Calculated properties

The (010) surface of C8H12MnN10O2 in Cc (ending in H over H, 2 H, C2N (out of C2ON3), N, H, C, CN, H, ON2 (out of C2ON3) and H) was studied in r2SCAN+rVV10, where its surface formation energy equals 0.4 J/m². Within DFT (r2SCAN), the (100) surface of Pt3In7 in Im-3m (ending in half a plane of In over PtIn4) is found to have a surface formation energy of 1.2 J/m².